DFT results

Formula & Space group & System & Theory & Remark & Result \\
\hline
initially bare Rh(111), after adsorbing 24.1 F per nm² & - & reaction 1/2 F2(g) → F(surface), 0.75 nm² cell & r²SCAN+rVV10 & this method missed its lab check; a rebuilt layer, which a real surface needn't reach; r2SCAN+rVV10's magnetism here may be an artefact & mean reaction energy (from zero up to this coverage) -2.37 eV; mean reaction energy (from 16.1 per nm² up to this coverage) -2.18 eV \\
antipolar orthorhombic (Pbca) ZrO$_{2}$ co-doped with 3.12 cat.% Ba and 6.25 cat.% Ta & - & stress-free, one quasi-random Zr29Ta2BaO64 cell & LDA & not checked against measurements & shortest edge of the pseudocubic cell 5.000 Å; middle edge of the pseudocubic cell 5.046 Å; longest edge of the pseudocubic cell 5.222 Å \\
cyclo[C(CH3)(SiI3)CHCHCHCH] adsorbed on Si-terminated HfSi(210) (axes b < c < a) & - & - & detailed balance with unit sticking on optB88-vdW//rev-vdW-DF2 & the same calculation in rev-vdW-DF2 missed its lab check on binding energies; an adsorbate has partly split; some starts fell apart, so it may be short-lived & log10 of the desorption rate constant in s⁻¹ (200 °C) -7.1; log10 of the desorption rate constant in s⁻¹ (300 °C) -2.6; log10 of the desorption rate constant in s⁻¹ (400 °C) 0.5 \\
indium gallium oxide (amorphous, 1 In per 5 Ga) & - & Ga atom (bonded to 4 O at 1.80 to 1.88 Å) (the higher in coupling of 2 such), defect-free, quenched sample 3 & r²SCAN with semicore states & such values missed their lab check; a learned potential made the glass & quadrupole coupling C_Q of ⁷¹Ga 19.5 MHz \\
bare molybdenum (110) substrate & - & band of the umbrella of CH3 bonded to Mo and Si (mixed with the antisymmetric deformation of CH3 bonded to Mo and Si; 2 modes per cell) at the reacting site before the step F* + SiMe3* → SiMe3F (earlier: SiMe3F dissociates at its bond to F), 1.1 nm² cell & r²SCAN+rVV10 & such values missed their lab check in r2SCAN+rVV10 & harmonic wavenumber of the band's lowest mode 1323 cm-1; harmonic wavenumber of the band's highest mode 1342 cm-1 \\
GeS$_{2}$ in the amorphous state & - & one HF molecule, at one cell's lowest site, centred 3.19 Å from the nearest atom of the undisturbed glass, closest contact H to S 2.21 Å, at rest & r²SCAN+rVV10 & a learned potential made the glass & Bader charge of the molecule -0.07 e; bond length in the molecule 0.952 Å; largest displacement of an atom of the glass 0.09 Å; strain energy of the glass 0.02 eV \\
BSG (Si$_{30}$B$_{8}$O$_{72}$, B:Si = 4:15) & - & reaction Si-O + NH3 → Si-NH2 + H-O of one molecule with one Si-O bond, at the bond with the lowest transition state found & r²SCAN+rVV10 & barely checked against measurements; the glass is a bond-switching model; probably about 0.2 eV too low, to judge by coupled cluster on molecules & activation barrier (from the molecule's lowest state beside the bond) 0.58 eV \\
quartz (silica) & P3$_{2}$21 & Ge-K pair (Ge$_\text{Si}$–K$_\text{i}$), charge 0, spin 1/2, about C1 symmetry, nucleus: Si with 4 O at 1.60 to 1.65 Å, 3.3 Å from the atom with the most spin & r²SCAN on HSE06 geometries & this charge is never the stable one; the isotropic part lacks core polarization & isotropic ²⁹Si hyperfine coupling a -4.98 MHz; axial ²⁹Si hyperfine coupling b (A∥ = a + 2b) -0.66 MHz \\